First-principles data

r2SCAN, with independent particles predicts that antiperovskite Fe3NiN has a film's extinction coefficient k at 193 nm of 1.78 and a film's refractive index n at 193 nm of 1.73.
r2SCAN with the gap of HSE06, with independent particles gives chalcopyrite cadmium silicon arsenide [I-42d] a film's extinction coefficient k at 193 nm of 2.52 and a film's refractive index n at 193 nm of 1.64.
r2SCAN, with independent particles predicts that MnCo [R-3m] has a film's extinction coefficient k at 193 nm of 1.89, a film's refractive index n at 193 nm of 1.01 and a thickness for an optical density of 3 at 193 nm of 60 nm.
r2SCAN, with independent particles gives rock-salt TaC [Fm-3m] a film's extinction coefficient k at 193 nm of 2.14 and a film's refractive index n at 193 nm of 2.09.
r2SCAN+rVV10 with the gap of HSE06, with independent particles gives rhombohedral bismuth(III) selenide a film's extinction coefficient k at 193 nm of 1.49 and a film's refractive index n at 193 nm of 0.77.
r2SCAN, with independent particles predicts that D023 hafnium trialuminide [I4/mmm] has a film's extinction coefficient k at 193 nm of 2.75, a film's refractive index n at 193 nm of 1.08 and a thickness for an optical density of 3 at 193 nm of 40 nm.
r2SCAN, with independent particles predicts that perovskite CaOsO3 has a film's extinction coefficient k at 193 nm of 0.96, a film's refractive index n at 193 nm of 2.20 and a thickness for an optical density of 3 at 193 nm of 109 nm.
r2SCAN, with independent particles predicts that LaNi2Sn2 [I4/mmm] has a film's extinction coefficient k at 193 nm of 2.31, a film's refractive index n at 193 nm of 1.52 and a thickness for an optical density of 3 at 193 nm of 47 nm.
r2SCAN, with independent particles predicts that Ca2Pd2Ga [C2/c] has a film's extinction coefficient k at 193 nm of 1.42 and a film's refractive index n at 193 nm of 0.98.
r2SCAN with the gap of HSE06, with independent particles gives Gd6WO12 [R-3] a film's extinction coefficient k at 193 nm of 0.65 and a film's refractive index n at 193 nm of 2.31.
r2SCAN, with independent particles predicts that TbPdAs [Pnma] has a film's extinction coefficient k at 193 nm of 1.93, a film's refractive index n at 193 nm of 2.09 and a thickness for an optical density of 3 at 193 nm of 54 nm.
r2SCAN, with independent particles predicts that Fe5Co4Ge [C2/m] has a film's extinction coefficient k at 193 nm of 1.66 and a film's refractive index n at 193 nm of 1.58.